Computed values

SbSeCl [P21/m], neutral Se-on-Cl antisite, 24-atom cell, from the pure elements; rev-vdW-DF2 (remark: doubtful: it includes the strain energy of another functional's geometry); E_form 1.49 eV
MgCuP [P4/nmm], (001) surface, 6.1 Å film; sX-LDA; calculated E_g^dir 0.667 eV
Mg5 Rh6 Si1 [Cmmm, orthorhombic]; SOGGA; near-Fermi-level density of states (DOS, window half-width ≈ 0.4 eV) 0.520 states/eV per atom
Nb2W2S5Te3 [Cm], P substituting for S (site 2 of 5), 1 in 10; r²SCAN+D3(BJ) (remark: doubtful: the cells may differ in a second way, such as a distortion that only some of them made, so their differences needn't come from the stated change); near-Fermi-level density of states (DOS, window half-width ≈ 0.4 eV) 0.452 states/eV per atom
F6 H1 Pd1 [C2/m, monoclinic], neutral Pd self-interstitial, 32-atom host supercell; r²SCAN-L; near-Fermi-level density of states (DOS, window half-width ≈ 0.4 eV) 0.425 states/eV per atom
ordered Cs0.5K0.5C(010) surface [Pnma, orthorhombic], 11.7-Å-thick slab; PBEsol; valence band maximum below the vacuum level 3.35 eV
ordered PbS0.75Se0.25 [Cmmm, orthorhombic], As atom occupying a S lattice site (site 3 of 3), sublattice concentration 1/12; HSE06; energy of substitution 1.84 eV
Ni1 Pd3 Se8 [C2/m, monoclinic], Cl atom occupying a Se lattice site (site 2 of 3), sublattice concentration 1/24; LDA; near-Fermi-level density of states (DOS, window half-width ≈ 0.4 eV) 0.449 states/eV per atom
Cr1 I6 Tl1 V1(11-20) surface [P312, trigonal], 14.2-Å-thick slab; r2SCAN; magnetic moment 0.67 Bohr magnetons per atom
Mo3 Nb4 V2(11-20) surface [P-3m1, trigonal], 9.0-Å-thick slab; PBEsol; E_surf 2.67 J/m2
La3 Ru1 [Pnma, orthorhombic], Zr atom occupying a La lattice site (site 1 of 2), 8.33% Zr-doped; PBEsol; near-Fermi-level density of states (DOS, window half-width ≈ 0.4 eV) 1.139 states/eV per atom
Hf2ZrSiC4 [P3m1]; PET-OMat-S (machine-learned potential); modulus of rigidity (Hill average) 46.12 GPa; E_VRH 125.6 GPa; elastic modulus C11 218.2 GPa; elastic modulus C12 135.4 GPa; elastic modulus C13 114.5 GPa; elastic modulus C33 203.1 GPa
Cu4 In1 Te8 Tl3 [C2, monoclinic]; SevenNet-l3i5 (machine-learned potential); v_t (polycrystal) 1.403 km/s; θ_D from the mean sound velocity 148.3 K
Ga1 Pt1 Si1 [F-43m, cubic], neutral Si vacancy defect, 48-atom host supercell; HSE06 (remark: doubtful); near-Fermi-level density of states (DOS, window half-width ≈ 0.4 eV) 0.328 states/eV per atom
Cu2HfSSe2 [P-1], neutral S vacancy, 24-atom cell, from the pure elements; HSE06 (remark: doubtful: it includes the strain energy of another functional's geometry); E_form 4.08 eV
MgScInS4 [Imma], As substituting for S (next to 1 In, 2 Mg and 1 Sc), 1 in 16; r²SCAN+D3(BJ); calculated E_LUMO − E_HOMO 0.117 eV